First-principles data

Crystal & Symmetry & System & Method & Remark & ΔE vs. the undeformed cell [meV per atom] & Average in-plane stress (tensile positive) [GPa] \\
\hline
Pb4 S1 Se2 Te1 & No. 22 & -1.5% biaxial strain in the (110) plane & DFT (PBEsol) & doubtful: it relaxed to a cell whose proportions differ from the given one's by over 8% & 4.031 & -1.526 \\